With HSE06 (relaxed in HSE06) + transition-state theory with r²SCAN prefactors, we obtain for amorphous InGaZnO4 with an O vacancy, quenched at a rate of 270 K/ps (168-atom supercell, sample 2) (remark: a learned potential made the glass; not checked against measurements; corrected for the glass's own relaxation) a log10 of the defect diffusion coefficient in cm²/s at 100 °C, with the Fermi level at the CBM and trapping at charge 0 of -20.5, a log10 of the defect diffusion coefficient in cm²/s at 200 °C, with the Fermi level at the CBM and trapping at charge 0 of -15.8, a log10 of the defect diffusion coefficient in cm²/s at 300 °C, with the Fermi level at the CBM and trapping at charge 0 of -12.9 and a log10 of the defect diffusion coefficient in cm²/s at 400 °C, with the Fermi level at the CBM and trapping at charge 0 of -11.1.